Simulation summary

Task: estimate the HSE06 result for wurtzite-kesterite ZnAg₂SiS₄ (+1.5% uniaxial strain along [001]).
Answer: computed band gap 3.0 eV
Measurements on unstrained ZnAg2SiS4 (Pc) find an optical gap of 3.28 eV.

Task: estimate the r2SCAN result for orthorhombic CsH₂PO₄ in Fdd2, #43.
Answer: computed band gap 6.0 eV

Q: What does PBEsol+D3(BJ) give for tetragonal AlGaZnS₄ in I4̄, #82 (+1.2% biaxial strain in the (001) plane)?
A: The computed band gap is 2.7 eV.

Q: What does PBEsol give for rhombohedral NiGeO₃ in R3̄, #148 (on the lattice of NiTiO3) (remark: doubtful: two programs disagree under PBEsol)?
A: The computed band gap is 1.1 eV.